Simulation summary

At the HSE06 hybrid DFT level, a neutral sulfur monovacancy (VS) (site 1 of 3) in NbW3S3Se5 (P3m1, #156) (36-atom supercell, referenced to the pure elements) (remark: doubtful: it includes the strain energy of another functional's geometry) shows an energy of formation of 3.68 eV.

According to vdW-DF, a neutral gold monovacancy (VAu) (site 4 of 4) in Au4In3Sb3 (P3m1, #156) (30-atom supercell, referenced to the pure elements) (remark: doubtful: it includes the strain energy of another functional's geometry) has an energy of formation of -0.65 eV.

According to rMS-RPBEl, a neutral arsenic monovacancy (VAs) in CaLaPd2As2 (P-3m1, #164) (24-atom supercell, referenced to the pure elements) (remark: doubtful: it includes the strain energy of another functional's geometry) has an energy of formation of 3.36 eV.

According to r2SCAN+SOC, a neutral indium-on-gold antisite defect (InAu) in Au3In4 (I-43d, #220) (supercell size: 28 atoms, chemical potential limit: Au-rich) has an energy of formation of 1.19 eV.

According to SOGGA, a neutral O vacancy (site 6 of 8) in Mg3Al2GeO8 (Cm) (28-atom cell, from the pure elements) has an energy of formation of 6.46 eV.

According to HSE06 hybrid DFT, a neutral lanthanum monovacancy (VLa) in LaCo2Zn5 (Immm, #71) (32-atom supercell, referenced to the pure elements) (remark: doubtful: it includes the strain energy of another functional's geometry) has an energy of formation of 4.54 eV.

At the r2SCAN+SOC level, a neutral Se vacancy in a sheet of Hf2TaSe6 (36-atom cell, from the pure elements) (remark: doubtful: it includes the strain energy of another functional's geometry) shows an energy of formation of 3.05 eV.

According to AM05, neutral argon in an interstitial position (Ar_i) in Li3ClI2 (Imm2, #44) (30-atom supercell, referenced to the pure elements) (remark: doubtful: it includes the strain energy of another functional's geometry) has an energy of formation of 1.05 eV.

At the r2SCAN+rVV10 level, a neutral aluminum monovacancy (VAl) in TiCoNi2Al4 (P4/mmm, #123) (32-atom supercell, referenced to the pure elements) (remark: doubtful: it includes the strain energy of another functional's geometry) shows an energy of formation of 2.30 eV.

According to r2SCAN+rVV10, a neutral zirconium monovacancy (VZr) (15-fold site) in Zr10MnSb5 (C2, #5) (32-atom supercell, referenced to the pure elements) (remark: doubtful: it includes the strain energy of another functional's geometry) has an energy of formation of 2.44 eV.

At the HSE06 hybrid DFT level, a neutral tungsten monovacancy (VW) (site 3 of 3) in W3Rh5 (Amm2, #38) (supercell size: 32 atoms, chemical potential limit: Rh-rich) (remark: doubtful: it includes the strain energy of another functional's geometry) shows an energy of formation of 1.80 eV.

According to r2SCAN meta-GGA, neutral hydrogen in an interstitial position (H_i) in AcZnPO (R-3m, #166) (32-atom supercell, referenced to the pure elements) has an energy of formation of 1.55 eV.

At the PET-OMat-S (machine-learned potential) level, a neutral Co-on-Cr antisite in CrFeCo2 (P4/mmm) (32-atom cell, from the pure elements) shows an energy of formation of 0.26 eV.

According to HSE06 hybrid DFT, a neutral yttrium monovacancy (VY) (next to 5 Bi and 1 Se) in Y5Bi4Se (I4/m, #87) (30-atom supercell, referenced to the pure elements) (remark: doubtful: it includes the strain energy of another functional's geometry) has an energy of formation of 2.81 eV.

At the r2SCAN meta-GGA level, neutral helium in an interstitial position (He_i) in Bi2AsTe (R-3m, #166) (32-atom supercell, referenced to the pure elements) shows an energy of formation of 0.90 eV.

According to vdW-DF2, a neutral sulfur monovacancy (VS) in ordered HgS0.5Se0.25Te0.25 (I-42m, #121) (32-atom supercell, referenced to the pure elements) (remark: doubtful: it includes the strain energy of another functional's geometry) has an energy of formation of 1.78 eV.